Simulation summary

Formula  System  Theory  Remark  Result
a shorted capacitor of polar (Pca21) Hf0.5Zr0.5O2 (001) between Mo(110) electrodes  8 cation planes thick, ordered alloy, bcc Mo strained to fit the film, abrupt single-domain model, polarization counted from cubic fluorite, with 1/6 O removed for each outermost cation at its top interface, at the bottom electrode  TASK on r²SCAN+rVV10 geometries  the same calculation in r2SCAN+rVV10 missed its lab check; includes any change in the interface's bonding  change in electron barrier height on polarisation reversal (pointing away from the electrode minus towards it) 0.07 eV
wurtzite Ga₀.₆₇Sc₀.₃₃N(0001) film sandwiched between Al-terminated IrAl(001) electrodes under short-circuit conditions  8 cation layers thick, ordered alloy with zigzag minority-cation chains, CsCl-type IrAl strained to match the film, abrupt interfaces, single domain  r²SCAN+rVV10  this method missed its lab check; includes any change in the interface's bonding  change in electron barrier height on polarisation reversal (pointing away from the electrode minus towards it) -1.29 eV; effective screening length λ_eff -0.046 Å